{"formula": "Y2Sc2Cu4O4TeSe3", "sg": "I4mm", "xc": "PBEsol", "ΔE_mix vs. P4mm YScCu2O2Se2 and P4mm YScCu2O2Te2 [meV/atom]": -0.154}
{"formula": "YScCu2O2TeSe", "sg": "Imm2", "xc": "PBEsol", "ΔE_mix vs. P4mm YScCu2O2Se2 and P4mm YScCu2O2Te2 [meV/atom]": 10.13}